Simulation summary

| crystal | space group | case | theory | remark | result |
|---|---|---|---|---|---|
| Ga2STe2 | Imm2 | (100) biaxial strain, ε∥ = +1.5%, ε⊥ = 0 | TASK | - | mh* (harmonic average over directions) 0.553 m₀ |
| Al6AsP5 | Cm | -2% strain applied along the [001] axis | DFT (r2SCAN) | - | mh* (harmonic average over directions) 0.367 m₀; total energy per atom referenced to zero strain 3.578 meV per atom; σ_uniaxial (tensile > 0) -2.697 GPa |
| HfSiO4 | Cmmm | +1.2% biaxial strain in the (010) plane | DFT (PBEsol) | - | mh* (harmonic average over directions) 1.639 m₀; total energy per atom referenced to zero strain 6.547 meV per atom; direction-averaged in-plane stress σip (positive for tension) 8.772 GPa |
| Al8As4GaInP6 | Pm | - | OFR2 | - | mh* (harmonic average over directions) 0.300 m₀; median of the optical transition energies 4.608 eV |
| O2Si | Ama2 | external pressure of 12 GPa | DFT (r2SCAN) | - | mh* (harmonic average over directions) 3.317 m₀ |
| AsFSe | P6_3mc | - | DFT (r2SCAN) | - | mh* (harmonic average over directions) 1.026 m₀ |
| AuO2Rh | R-3m | - | DFT (r2SCAN) | - | mh* (harmonic average over directions) 2.179 m₀ |
| AgAuSeSiSrTe3 | P1 | - | TASK | - | mh* (harmonic average over directions) 0.461 m₀ |
| NaO2Yb | R-3m | - | DFT (r2SCAN) | doubtful | mh* (harmonic average over directions) 0.982 m₀ |
| C6H4S4 | P-1 | at 1 GPa | r2SCAN+rVV10 | - | mh* (harmonic average over directions) 2.022 m₀ |
| FrNaRbSb | P-3m1 | - | TASK | doubtful | mh* (harmonic average over directions) 1.284 m₀ |
| Ga2Al2NP3 | Cm | -1% biaxial strain in the (100) plane | TPSS | doubtful: the gap is so narrow that the bands may be inverted | mh* (harmonic average over directions) 0.282 m₀ |
| BaBrCaSb | R-3m | - | DFT (PBEsol) | doubtful: two programs disagree under PBEsol | mh* (harmonic average over directions) 2.583 m₀ |
| NaBiTi2O6 | R3 | +2.4% biaxial strain in the (0001) plane | DFT (PBEsol) | doubtful | mh* (harmonic average over directions) 7.355 m₀ |
| C12H4N2Se2 | P-1 | - | HSE06+D3(BJ) | doubtful | mh* (harmonic average over directions) 2.829 m₀ |
| C4Se6 | P21/c | - | r2SCAN+D3(BJ) | - | mh* (harmonic average over directions) 1.423 m₀ |
| BrF2I3Rb2 | Cmcm | 50% unlike-species pairs, Amm2 ordering | DFT (r2SCAN) | - | mh* (harmonic average over directions) 1.273 m₀; ΔE relative to the I4mm configuration -3.244 meV per atom |
| C2H10N2S5 | P21212 | - | r2SCAN+D3(BJ) | - | mh* (harmonic average over directions) 3.263 m₀ |
| C24H22N2O4 | P-1 | external pressure of 1.5 GPa | non-SCC DFTB+LJ (tight binding) | doubtful | mh* (harmonic average over directions) 5.179 m₀ |
| CH7P7O4 | Pc | -1% isotropic strain within the (100) plane | HSE06+D3 | doubtful | mh* (harmonic average over directions) 1.427 m₀ |
| BrCl3O4Pb4Sr2 | P1 | -1% isotropic strain within the (001) plane | rev-vdW-DF2 | - | mh* (harmonic average over directions) 2.802 m₀; total energy per atom referenced to zero strain 0.972 meV per atom; direction-averaged in-plane stress σip (positive for tension) -0.498 GPa |
| GeC | R3m | on the lattice of SiC | DFT (r2SCAN) | - | mh* (harmonic average over directions) 0.431 m₀ |
| ordered Na0.75Li0.25O | Amm2 | - | DFT (r2SCAN) | doubtful: it relaxed to a cell whose proportions differ from the given one's by over 8% | mh* (harmonic average over directions) 7.469 m₀ |
| LaFCl2 | R3m | +1.5% uniaxial strain along [1-100], other dimensions held | HSE06+D3 | - | mh* (harmonic average over directions) 1.260 m₀; total energy per atom referenced to zero strain 1.600 meV per atom; σ_uniaxial (tensile > 0) 1.522 GPa |